Calculated properties

An O atom (bonded to 3 In and 1 Ga; 3.71 Å from the defect) at an O vacancy holding one H (charge -1; as H on metal; the missing O was bonded to 1 In and 2 Ga; nearest metals Ga at 1.7 Å, Ga at 1.9 Å, In at 1.9 Å, In at 3.2 Å and In at 3.3 Å) in amorphous In-Ga-O with In:Ga = 2:1 was studied in r2SCAN meta-GGA (remark: such values missed their lab check; a learned potential made the glass; it may ionize in a larger cell; metals trap two of the electrons, and in HSE06 such forms are almost never as stable as charge +1; the sign means little, as η is near 1), where its ¹⁷O quadrupole coupling constant (C_Q) equals -2.25 MHz and its quadrupolar asymmetry equals 0.99.
An O atom (bonded to 3 In and 1 Zn; 3.75 Å from the defect) at an O vacancy with one H 2.8 Å away (charge -1; as H on metal; the missing O was bonded to 3 In; the metals nearest to the vacant site are In at 1.4 Å, Zn at 2.0 Å, Zn at 2.4 Å, In at 2.5 Å and Zn at 3.2 Å) in amorphous In-Zn-O with In:Zn = 2:1 was studied in r2SCAN meta-GGA (remark: such values missed their lab check; a learned potential made the glass; the structure isn't a minimum in HSE06; it may ionize in a larger cell; metals trap two of the electrons, and in HSE06 such forms are almost never as stable as charge +1), where its ¹⁷O quadrupole coupling constant (C_Q) equals -2.78 MHz and its quadrupolar asymmetry equals 0.23.
An O atom (bonded to 2 In, 1 Ga and 1 Zn; 3.93 Å from the defect) at interstitial H (charge -1; as a hydroxyl; nearest metals Ga at 2.3 Å, In at 2.7 Å, Zn at 2.7 Å, In at 2.9 Å and In at 3.0 Å) in amorphous In-Ga-Zn-O (In:Ga:Zn = 2:1:3) was studied in LAK on r2SCAN geometries (remark: such values missed their lab check; a learned potential made the glass; the structure isn't a minimum in HSE06; it may ionize in a larger cell; metals trap two of the electrons, and in HSE06 such forms are almost never as stable as charge +1), where its ¹⁷O quadrupole coupling constant (C_Q) equals -1.98 MHz.
An O atom (bonded to 2 In and 1 Ga; 4.00 Å from the defect) at an O vacancy (charge 0; the missing O was bonded to 3 Ga; nearest metals Ga at 2.2 Å, Ga at 2.3 Å, Ga at 2.3 Å, Zn at 2.8 Å and Ga at 3.1 Å) in amorphous In-Ga-Zn-O (In:Ga:Zn = 1:4:1) was studied in r2SCAN meta-GGA (remark: such values missed their lab check; a learned potential made the glass; includes a lasting rearrangement of the glass), where its ¹⁷O quadrupole coupling constant (C_Q) equals 5.41 MHz and its quadrupolar asymmetry equals 0.24.